Calculated properties

Compound & Case & Functional & Remark & Result \\
\hline
orthorhombic Pca2_1 HfO₂:Ca (3.12% of cation sites) with compensating vacancies on 1.56% and additional uncompensated vacancies on 3.12% of the O sites & stress-free, one quasi-random Hf31CaO61 cell, uniform polarization reversal through the tetragonal structure & r2SCAN+rVV10 & this method missed its lab check; probably an upper bound; real films switch at far lower fields & intrinsic coercive field from the path's steepest slope (forward) 14.2 MV/cm; intrinsic coercive field from the path's steepest slope (backward) 11.7 MV/cm \\
SnO₂ (tetragonal, P42/mnm) with 3.12% I occupancy of the O site (1.7×10²¹ cm⁻³) & periodic array of neutral dopants, at the undoped r2SCAN lattice, site symmetry m, no spin-orbit coupling & LAK on r2SCAN geometries & the same calculation in HSE06 missed its lab check; the host is distorted throughout the cell; another form is close in energy, and other methods may prefer it & rise of the absorption edge (undoped host with as many electrons in rigid bands) 1.776 eV; optical effective mass (undoped host with as many electrons in rigid bands) 0.454 m_e; unscreened plasma energy (undoped host with as many electrons in rigid bands) 2.29 eV \\
gaseous NbHEt4 & name: tetraethylhydridoniobium & binary-encounter-Bethe (BEB) theory on Hartree-Fock orbitals with an ωB97M-V threshold & not checked against measurements & total electron-impact ionization cross section at 70 eV 28.2 Å²; total electron-impact ionization cross section at 100 eV 27.3 Å²; total electron-impact ionization cross section at 200 eV 21.4 Å²; total electron-impact ionization cross section at 500 eV 12.5 Å²; total electron-impact ionization cross section at 1000 eV 7.52 Å² \\
hafnon (HfSiO₄) & Al substituting for Si paired with N substituting for O, charge +1, spin 1/2, about C1 symmetry, nucleus: N with 1 O at 1.43 Å, 1 Al at 1.94 Å and 1 Hf at 2.15 Å, part of the defect and with the most spin & DFT-HSE06 & this charge is never the stable one & net p spin on the atom (in its PAW sphere) 0.565 electrons \\